DFT results

With PBEsol on HSE06 geometries, we obtain for B on N's site next to O on N's site in h-BN in P63/mmc (at the measured lattice, charge 0, spin 1/2, about C1 symmetry) a net spin on all the B atoms of 0.81 electrons, a net spin on all the N atoms of 0.18 electrons and a net spin on all the O atoms of 0.01 electrons.